{"compound": "Cu2WTe4", "space_group": "I-42m", "system": "elements: metals", "method": "r2SCAN+rVV10", "remark": "another defect is cheaper", "energy of the cheapest swap of two unlike atoms [eV]": 2.32}
{"compound": "FeAl6Ge4S12", "space_group": "I-43m", "method": "r2SCAN+rVV10", "density [g/cm³]": 2.83, "energy above competing phases [meV/atom]": 264, "cohesive energy [eV/atom]": 4.16}
{"compound": "(112) Ce1 Mg1 O8 V2 surface", "space_group": "No. 12", "method": "DFT (r2SCAN)", "remark": "perhaps lowered by a distortion", "surface energy [J/m²]": 0.53}
{"compound": "Cu3 Ni2 Y1", "space_group": "No. 44", "method": "DFT (PBEsol)", "density [g/cm³]": 8.22, "energy above competing phases [meV/atom]": 21, "states at Fermi level [per eV per atom]": 0.33}
{"compound": "Ga2 N4 Sb3 Ti8", "space_group": "No. 146", "method": "DFT (PBEsol)", "volume [Å³ per atom]": 15.5}
{"compound": "B1 Rh3 Sn2", "space_group": "No. 191", "method": "DFT (PBEsol)", "volume [Å³ per atom]": 15.9}
{"compound": "In1 Mn1 O8 P2", "space_group": "No. 2", "method": "r2SCAN+U", "volume [Å³ per atom]": 11.5}
{"compound": "Ni2CuP2", "space_group": "Cmcm", "method": "DFT (r2SCAN)", "bulk modulus [GPa]": 145}
{"compound": "BeSiN2", "space_group": "Pna21", "method": "hybrid DFT (HSE06)", "formation energy [eV per atom]": -1.31}
{"compound": "Ag1 Hf4 Hg1", "space_group": "No. 123", "method": "r2SCAN+rVV10", "shear modulus [GPa]": 55, "Young's modulus [GPa]": 145}
{"compound": "B1 Be1 Ga1 N4 Si1", "space_group": "No. 82", "system": "sodium in an interstitial position (Na_{i})", "method": "the study of a defect (r2SCAN, against HSE06's band edges, with one trapped carrier's self-interaction removed)", "defect's formation energy in mid-gap, under the growth that favours it [eV]": 7.15, "mid-gap cost of interstitial Na from its element [eV]": 7.01}
{"compound": "MgV2Mo6S16", "space_group": "Pnnm", "method": "DFT (r2SCAN)", "formation energy [eV per atom]": -1.05}
{"compound": "(001) K1 Ta1 Te3 W2 surface", "space_group": "No. 11", "method": "r2SCAN+rVV10", "work function [eV]": 3.98}
{"compound": "Be1 Ca7 La16 O48 Sn8", "space_group": "No. 1", "method": "hybrid DFT (HSE06)", "computed band gap [eV]": 5.60}
{"compound": "Ba1 Ca1 H1 Lu1 O3", "space_group": "No. 62", "method": "DFT (r2SCAN)", "density [g/cm³]": 6.27, "cohesive energy [eV/atom]": 5.55}
{"compound": "C2 Hf1 N4", "space_group": "No. 60", "method": "hybrid DFT (HSE06)", "computed band gap [eV]": 3.85}
{"compound": "As2 Nb9 S10", "space_group": "No. 189", "method": "B3LYP", "largest atomic moment [μB]": 0.14, "magnetisation [T]": 0.03}
{"compound": "(100) B6 In1 Ni20 Sn2 surface", "space_group": "No. 225", "system": "no spin", "method": "DFT (r2SCAN)", "surface energy [J/m²]": 2.23}
{"compound": "Sc2O2S", "space_group": "P63/mmc", "method": "hybrid DFT (HSE06)", "computed band gap [eV]": 3.16}
{"compound": "C1 Sr2", "space_group": "No. 136", "method": "r2SCAN+D3", "density [g/cm³]": 3.48, "states at Fermi level [per eV per atom]": 0.486}
{"compound": "Al2 Ba1 La9 N8", "space_group": "No. 99", "method": "DFT (PBEsol)", "resistivity at 300 K [μΩ cm]": 94.4}
{"compound": "ordered Ba0.5Ca0.5Te", "space_group": "No. 166", "method": "hybrid DFT (HSE06)", "computed band gap [eV]": 2.10}
{"compound": "ScMnCo", "space_group": "P4122", "method": "DFT (r2SCAN)", "bulk modulus [GPa]": 103}
{"compound": "(10-10) Al1 Fe2 Ta4 surface", "space_group": "No. 191", "method": "DFT (r2SCAN)", "surface energy [J/m²]": 2.72}
{"compound": "orthorhombic LaInO3", "method": "an optimally tuned hybrid (PBE-based, with a spin-orbit correction)", "computed excess of the least direct gap over the band gap, by the optimally tuned hybrid [eV]": 0.00}
{"compound": "As2 Cd1 Mg2", "space_group": "No. 51", "method": "r2SCANh", "net magnetic moment [μB per atom]": 0.00}
{"compound": "Mn1 N1 Ni3", "space_group": "No. 221", "method": "DFT (r2SCAN)", "largest atomic moment [μB]": 4.13, "magnetisation [T]": 1.19, "size of the spin polarisation at Fermi level [%]": 67, "lead of parallel spins over the best other order [meV per magnetic atom]": 57}
{"compound": "Nb2 O8 Rb1 Ta1", "space_group": "No. 15", "method": "G0W0 from r2SCAN", "computed band gap by G0W0 [eV]": 5.61}
{"compound": "Zr4CN3", "space_group": "R-3m", "method": "DFT (r2SCAN)", "density [g/cm³]": 7.05, "energy above competing phases [meV/atom]": 14, "cohesive energy [eV/atom]": 7.32, "states at Fermi level [per eV per atom]": 0.29}
{"compound": "Br10 Er6 Pt1", "space_group": "No. 2", "method": "r2SCAN+rVV10", "formation energy [eV per atom]": -1.87}
{"compound": "Ag23 As7 B1 In1 S32", "space_group": "No. 1", "method": "r2SCANh", "volume [Å³ per atom]": 22.3}
{"compound": "Sb2O5", "space_group": "C2/c", "method": "r2SCAN+rVV10", "formation energy [eV per atom]": -1.49, "measured": "formation enthalpy -971.9 kJ/mol, or -1.439 eV/atom (298 K)"}